At the r2SCAN level, Al substituting for Co at the coincidence interface of Si-terminated CoSi2(111) with Ti(0001) (solute coverage 1 atom per 0.86 nm², 7:12 coincidence cell, 10.9° rotation, Ti strained -2.2% and -2.2%) (remark: not checked against measurements; an idealized interface, with no sites tried inside the Ti; the partner has distorted; the fracture surfaces are metastable; the host has moments that may be an artifact; the interface was relaxed in a higher electronic state; the conductor would break within itself first) shows an E_seg^FS, substitutional solute from bulk CoSi2 to the CoSi2 fracture surface (negative = bound) of -1.79 eV.
At the r2SCAN level, an atom of carbon in place of silicon at the coincidence boundary between the Si-terminated (111) face of CoSi2 and (0001)-oriented β-Si3N4 (solute coverage 1 atom per 0.49 nm², 4:1 coincidence cell, 0° rotation, Si3N4 strained -1.2% and -1.2%) (remark: not checked against measurements; an idealized interface, with no sites tried inside the Si3N4; the fracture surfaces are metastable) shows an E_seg^FS, substitutional solute from bulk CoSi2 to the CoSi2 fracture surface (negative = bound) of -0.65 eV.
At the r2SCAN level, Cl substituting for Co at the coincidence interface of Si-terminated CoSi2(111) with Ta-terminated WC-type TaN(0001) (one solute atom per 0.86 nm², matched at 7:12 surface cells, rotated by 10.9°, TaN strained by -2.2% and -2.2%) (remark: not checked against measurements; an idealized interface, with no sites tried inside the TaN; the conductor would break within itself first) shows an E_seg^FS, substitutional solute from bulk CoSi2 to the CoSi2 fracture surface (negative = bound) of -4.05 eV.